Calculations on monoclinic RuIr$_3$Si$_8$ (C2/m, No. 12) (at the lattice parameters of RuCo$_3$Si$_8$) with r2SCAN+rVV10 yield an average DOS within approximately ±0.4 eV of the Fermi level of 0.301 states/eV per atom.
With r2SCAN meta-GGA, we obtain for CrNb3S6 (P6322) an average DOS within approximately ±0.4 eV of the Fermi level of 0.156 states/eV per atom, a spin polarization ratio near the Fermi energy of 76.77 % and a largest atomic spin magnetic moment of 2.663 Bohr magnetons.
With rev-vdW-DF2, we obtain for VSi2C2Sn (P3m1) an average DOS within approximately ±0.4 eV of the Fermi level of 0.520 states/eV per atom, a spin polarization ratio near the Fermi energy of 25.49 % and a largest atomic spin magnetic moment of 1.203 Bohr magnetons.
Calculations on monoclinic ordered WReS$_{3.5}$Se$_{0.5}$ (Pm, No. 6) with LAK yield an average DOS within approximately ±0.4 eV of the Fermi level of 0.369 states/eV per atom.
Calculations on hexagonal Y$_5$Pb$_3$ (P6$_3$/mcm, No. 193) (+1% isotropic strain within the (10-10) plane) with DFT (PBEsol) yield an average DOS within approximately ±0.4 eV of the Fermi level of 0.683 states/eV per atom, a strain energy of 2.020 meV/atom and an average in-plane stress (tensile positive) of 1.247 GPa.
Calculations on TiV4Si3 (I4/mcm) with DFT (PBEsol) yield an average DOS within approximately ±0.4 eV of the Fermi level of 0.833 states/eV per atom.
Calculations on W3ReSe8 (P-6m2) (at 4.5 GPa) with optB88-vdW yield an average DOS within approximately ±0.4 eV of the Fermi level of 0.261 states/eV per atom.
Calculations on trigonal VMo$_2$N$_3$ (P-3m1, No. 164) with AM05+SOC yield an average DOS within approximately ±0.4 eV of the Fermi level of 0.465 states/eV per atom.